Computed values

Q: What does r2SCAN on HSE06 geometries give for Ru at the Ga position in 3C-gallium monophosphide (charge -1, spin 1, about C3v symmetry) (remark: the ground state is unsure)?
A: The total spin-up minus spin-down population of the Ga atoms is 0.31 electrons, the total spin-up minus spin-down population of the P atoms is 0.65 electrons and the total spin-up minus spin-down population of the Ru atoms is 1.04 electrons.

Task: estimate the DD-PBE0 on HSE06 geometries result for an In vacancy complexed with N at the O position in monoclinic indium gallium zinc oxide (space group P2/m) (Ga and Zn ordered in rows, charge +1, spin 1/2, on the In site with 6 O at a mean 2.19 Å and the O site with 1 Ga and 3 In at a mean 2.15 Å, about C1 symmetry).
Answer: total spin-up minus spin-down population of the Ga atoms 0.00 electrons, total spin-up minus spin-down population of the In atoms 0.02 electrons, total spin-up minus spin-down population of the N atoms 0.71 electrons, total spin-up minus spin-down population of the O atoms 0.27 electrons and total spin-up minus spin-down population of the Zn atoms 0.00 electrons